Within HSE06-D3(BJ)//r2SCAN+rVV10, the reaction H2(g) + Cl* → H* + HCl(g) (exchange with a surface group; the molecule's H atom bonds to the surface group's Cl atom, and the rest of the molecule stays on the surface) at a surface In atom on mixed-dimer (2×4) reconstruction of otherwise bare InP(001) (H on an adjacent P, 2.77 nm² surface cell) (remark: not checked against measurements) is found to have an activation energy with respect to the adsorbed reactant of 1.43 eV, a transition-state energy relative to the separated reactants of 1.33 eV, a reverse barrier from the adsorbed products of 0.43 eV and a maximum uphill energy along the full pathway through desorption, from any state to any later one of 1.43 eV.

Within r2SCAN+rVV10, the removal of one surface atom as CCl(g) on diamond(100)-(2×1), with one H on each dimer atom, after replacing 11.9 H per nm² by Cl (1.01 nm² cell) (remark: not checked against measurements; an upper bound) is found to have an energy required for removal at the least strongly held site found, any ligands being taken from the surface of 7.00 eV.

A defect pair of a missing Ga atom and O substituting for P (v$_{Ga}$–O$_{P}$) in GaP (gallium phosphide) (charge 0, spin 1, about C3v symmetry, nucleus: P with 3 Ga at 2.34 to 2.36 Å, with the most spin, mean of 3 alike) was studied in DD-PBE0 on HSE06 geometries, where its local spin population from Voronoi analysis equals 0.428 electrons.

Within DFT (r2SCAN), a Si dangling bond (backed by three O) with added S near the interface of SiO2 on Si0.75Ge0.25(001) strained to Si (within non-crystalline SiO$_{2}$, 3.6 Å from interface no. 2) (remark: one site in one model; a lower electronic state wasn't relaxed; the site was built around H, so may be tight; a lower structure may be missing; not checked against measurements) is found to have a binding energy E$_{b}$ referenced to an isolated S atom, positive for a bound state, with the defect charge unchanged at -1 of 5.41 eV.

Within DFT (r2SCAN), an O atom (bonded to 3 In and 1 Ga; 3.72 Å from the defect) at an O vacancy holding one H (charge -1; as H on metal; the missing O was bonded to 2 In and 2 Ga; nearest metals Ga at 2.3 Å, In at 2.3 Å, Ga at 2.5 Å, In at 2.7 Å and Ga at 2.8 Å) in a-In-Ga-O (cation ratio In:Ga = 1:1) (remark: not checked against measurements; a learned potential made the glass; it may ionize in a larger cell; metals trap two of the electrons, and in HSE06 such forms are almost never as stable as charge +1; without the cell's charged background, about 0.2 eV higher per unit of positive charge; with the core hole its sign may differ) is found to have an initial-state ΔBE(O 1s) vs. the O mean in the defect-free film of -0.12 eV and an O 1s BE shift (initial state only, same atom, defective minus pristine) of 0.00 eV.

an adsorbed Au monomer on fully H-capped Si(111) (one H per topmost Si) (adsorbate–surface reactions permitted) was studied in DFT (PBEsol) (remark: the same calculation in r2SCAN+rVV10 missed its lab check; it reacts with the surface, and a lower structure may well be missing), where its adsorption energy relative to the isolated gas-phase atom (positive = exothermic) equals 1.76 eV.

Within PBEsol on HSE06 geometries, a Ge dangling bond (backed by three Ge) (charge 0; spin moment 1 μB; 1.4 Å into the Ge from the interface; nearest its centre are Ge at 0.0 Å, Ge at 2.5 Å and Ge at 2.5 Å) in a stack of (001)Ge/GeO$_{2}$ structure (remark: atoms' shifts narrowly missed their lab check; one small model of the interface) is found to have an initial-state Ge 2p BE with the defect minus that without it, for one atom 0.0 Å from the defect center of 0.13 eV, a defect-induced ΔE$_{B}$(Ge 2p) (initial state, one atom 2.5 Å from the defect center, lower of 2 distinct values there) of -0.07 eV, an initial-state Ge 2p BE shift due to the defect for the atom with the higher of 2 distinct values 2.5 Å from its center of 0.01 eV, an initial-state Ge 2p BE with the defect minus that without it, for one atom 2.6 Å from the defect center of -0.01 eV, an initial-state O 1s BE with the defect minus that without it, for one atom 3.0 Å from the defect center of 0.22 eV and an initial-state O 1s BE with the defect minus that without it, for one atom 3.3 Å from the defect center of 0.02 eV.

An O atom (bonded to 2 Ga and 2 Zn; 3.58 Å from the defect) at an O vacancy holding one H (charge +1; as H on metal; the missing O was bonded to 3 Ga; nearest metals Ga at 1.8 Å, Ga at 1.9 Å, Ga at 2.9 Å, Ga at 3.5 Å and Zn at 3.5 Å) in a-Ga-Zn-O (cation ratio Ga:Zn = 2:1) was studied in DFT (r2SCAN) (remark: not checked against measurements; a learned potential made the glass; without the cell's charged background, about 0.2 eV higher per unit of positive charge; with the core hole its sign may differ), where its initial-state ΔBE(O 1s) vs. the O mean in the defect-free film equals 0.35 eV and its O 1s BE shift (initial state only, same atom, defective minus pristine) equals 0.07 eV.

Within r2SCAN on HSE06 geometries, a defect pair of N substituting for O and Ga substituting for Sn (N$_{O}$–Ga$_{Sn}$) in tetragonal rutile SnO$_{2}$ (charge -1, spin 1/2, about C2v symmetry, nucleus: Ga with 5 O at 1.98 to 2.04 Å and 1 N at 2.03 Å, part of the defect, 2.03 Å from the atom with the most spin) is found to have a local spin population from Voronoi analysis of -0.007 electrons.

N$_{2}$H$_{4}$ adsorbate on bixbyite Y$_{2}$O$_{3}$(111) bearing 3.1 bridging F per nm² from fluorination (not dissociated, surface concentration 0.52E14 cm-2) was studied in rev-vdW-DF2//r2SCAN+rVV10 (remark: not checked against measurements), where its electronic adsorption energy ΔE$_{ads}$, exothermic negative equals -1.31 eV.

A defect pair of a missing O atom and Ge substituting for Si (v$_{O}$–Ge$_{Si}$) in quartz (SiO$_{2}$) (P3$_{2}$21, No. 154) (N↑ − N↓ equivalent to 0 μB at q = +2 and 1 μB at q = +1) was studied in DFT (r2SCAN) (remark: one charge is never the lowest (negative U); an unsure charge correction; such energies were too low in their lab check), where its vertical photoluminescence energy for electron capture at charge +2 equals 2.27 eV and its E$_{opt}$ (vertical), hole photoionization to the valence band from charge +2 equals 4.34 eV.

the reaction Ru(CH2CHCH2)2(cod)* → Ru(CH2CHCH2)(CH2CHCH)(cod)* + H* on Ru(0001) precovered with 7.5 CO per nm² (1.59 nm² cell, cod: 1,5-cyclooctadiene) was studied in harmonic transition-state theory on RPBE//rev-vdW-DF2 (remark: any barrier to entering the layer is left out; may be too fast, as any rise to the separated fragments isn't counted), where its log10 of the probability of reaction per impinging gas molecule at 300 °C, provided the layer does not block it equals -24.7.

Within r2SCAN on r2SCAN+rVV10 geometries, the reaction Ga-O + NH3 → Ga-NH2 + H-O of one molecule with one Ga-O bond in non-crystalline Ga$_{2}$O$_{3}$ (single 1.78 Å bond picked for low TS energy, attacked Ga 4-fold coordinated by O, leaving O 2-fold coordinated by Ga, bond angle at that O 140°) (remark: the same calculation in r2SCAN+rVV10 missed its lab check on reaction energies; a learned potential made the glass; other bonds change too; the search is unsure in glasses with a metal; the attacked bond doesn't fully break) is found to have a reaction energy relative to the gas-phase molecule and the pristine glass (negative = exothermic) of -0.28 eV.

Cu(hfac)(cod) adsorbed on Al-terminated θ-CuAl2(001) precovered with 13.7 H per nm² (1.83 nm² cell, cod: 1,5-cyclooctadiene, hfac: hexafluoroacetylacetonate) was studied in rev-vdW-DF2 (remark: this method missed its lab check on clean surfaces; the surface itself rearranges; the layer rearranges into a higher form than its reference, and a lower one may exist; an adsorbed state may be short-lived; it may split as it lands; a bond is so stretched that an adsorbate may be little more than its pieces; may include a further rebuilding of the surface; it binds differently on the clean surface), where its adsorption energy difference from the bare surface (positive if weaker) equals 0.03 eV.

Within RPBE on r2SCAN geometries, a primary Si recoil in Si$_{2}$N$_{2}$O (sinoite structure, c < b < a, PKA bonded to 3 N and 1 O, 200-atom cell, 0 K, recoil along [0.15 0.22 -1], 48° from the nearest bond direction, impact parameter 0.8 Å to the N atom 3.1 Å ahead, single trajectory at E$_{PKA}$ = 61.6 eV) (remark: not checked against measurements) is found to have an excess potential energy ΔE$_{pot}$ over the pristine lattice at the trajectory's highest-energy snapshot of 45.18 eV.

Within binary-encounter-Bethe (BEB) theory on G0W0 levels//ωB97X-D3(BJ), gaseous S(OH)(OtBu) (name: (tert-butoxo)(hydroxo)sulfur) (remark: not checked against measurements) is found to have a total electron-impact ionization cross section Q$_{ion}$(10 eV) of 0.222 Å², a total electron-impact ionization cross section Q$_{ion}$(12 eV) of 0.701 Å², a total electron-impact ionization cross section Q$_{ion}$(15 eV) of 2.29 Å², a total electron-impact ionization cross section Q$_{ion}$(20 eV) of 6.28 Å², a total electron-impact ionization cross section Q$_{ion}$(30 eV) of 12.3 Å² and a total electron-impact ionization cross section Q$_{ion}$(50 eV) of 17.5 Å².

the transition state of the gas-phase oxidative addition Rh(CH2CHCH2)(CO)2 + GeH4 → RhH(CH2CHCH2)(GeH3)(CO)2 (singlet path) was studied in ωB97X-D3(BJ), where its breaking Ge–H bond length equals 1.71 Å, its MBO of the breaking Ge–H bond equals 0.53, its Rh-Ge distance (forming bond) equals 2.59 Å, its Rh–Ge Mayer bond order (forming bond) equals 0.49, its Rh-H distance (forming bond) equals 1.72 Å and its Rh–H Mayer bond order (forming bond) equals 0.43.

Within hybrid DFT (HSE06), In on Ge's site next to a vacancy of Ge in diamond-cubic Ge (Fd-3m) (at the measured lattice, charge -2, spin 1/2, about C2h symmetry, nucleus: Ge with 4 Ge at 2.44 to 2.45 Å, 4.13 Å from the atom with the most spin, mean of 4 alike, the lower in isotropic coupling's size of 2 such) (remark: probably depends on the cell's size; sensitive to the k-mesh; the isotropic part lacks core polarization) is found to have a ⁷³Ge principal hyperfine coupling constant of smallest magnitude of -1.54 MHz, an intermediate-magnitude principal value of the ⁷³Ge hyperfine tensor of -1.62 MHz and a germanium-73 hyperfine interaction along the principal axis of strongest coupling of -5.58 MHz.

Within HSE06 on r2SCAN+rVV10 geometries, a free-standing (011) film of 8 cation layers cut from monoclinic (P21/c) HfO2 (with 1 × (3 O replaced by 2 N) on each face per 37 Å² cell) (remark: not checked against measurements; the k-mesh can miss a band edge) is found to have a bulk-referenced electron affinity (average of the two surfaces) of 0.27 eV.

Within HSE06 on r2SCAN geometries, a Zn atom (bonded to 4 O; 3.66 Å from the defect) (the lower in coupling of 2 such) at an O vacancy holding one H (charge -1; as H on metal; the missing O was bonded to 1 In and 3 Zn; nearest metals Zn at 1.9 Å, Zn at 2.0 Å, Zn at 2.1 Å, In at 2.6 Å and Zn at 3.1 Å) in a-In-Zn-O (cation ratio In:Zn = 1:5) (remark: such values missed their lab check; a learned potential made the glass; metals trap two of the electrons, and in HSE06 such forms are almost never as stable as charge +1) is found to have a ⁶⁷Zn quadrupole coupling constant (C_Q) of -35.1 MHz.

Within r2SCAN+rVV10, the tetragonal (P42/nmc) phase of ZrO$_{2}$ with cation-site La on 3.12% of cation sites and anion-site H on 1.56% of anion sites (fully relaxed, single Zr$_{31}$LaO$_{63}$H SQS) is found to have a H effective coordination number of 2.9 and an average bond length l$_{av}$ of H of 2.198 Å.

the reaction MoH2Cp2* → MoHCp2* + H* on Mo(321) precovered with 1.8 (Cp) per nm² (supercell area of 1.67 nm²) was studied in rev-vdW-DF2 (remark: this method missed its lab check on clean surfaces' barriers; any barrier to entering the layer is left out), where its E$_{TS}$ relative to the gas-phase reactant equals -3.35 eV.

Within DFT (r2SCAN), an In atom (bonded to 6 O at 2.01 to 2.60 Å) in amorphous In$_{2}$O$_{3}$ (a-In$_{2}$O$_{3}$) (quenched structure 5, no defects) (remark: such values missed their lab check, which had only other elements; a learned potential made the glass) is found to have a C_Q (e²qQ/h) of ¹¹⁵In of -390 MHz and a η$_{Q}$ of 0.32.

Within DFT (r2SCAN), a Ga atom (bonded to 4 O; 3.72 Å from the defect) at interstitial H (charge +1; as a hydroxyl; nearest metals Ga at 2.4 Å, Zn at 2.6 Å, Zn at 2.6 Å, Ga at 2.6 Å and Zn at 2.7 Å) in a-Ga-Zn-O (cation ratio Ga:Zn = 1:1) (remark: not checked against measurements; a learned potential made the glass; without the cell's charged background, about 0.2 eV higher per unit of positive charge; with the core hole its sign may differ) is found to have an initial-state ΔBE(Ga 1s) vs. the Ga mean in the defect-free film of 0.46 eV and a Ga 1s BE shift (initial state only, same atom, defective minus pristine) of 0.04 eV.